Computed values

trigonal Ag₆Co₅Cu (P3m1, trigonal); BLYP (remark: doubtful: it includes the strain energy of another functional's geometry); E_form 0.30 eV atom⁻¹
CuGaHfTiO6 (R3); PBE; E_form -2.36 eV atom⁻¹
W2Re2S3Se5 (P3m1); PW91 (remark: doubtful: it includes the strain energy of another functional's geometry); E_form -0.40 eV atom⁻¹
tetragonal Ba₃HfO₉Ti₂ (P4/mmm, tetragonal); PBEsol; E_form -3.30 eV atom⁻¹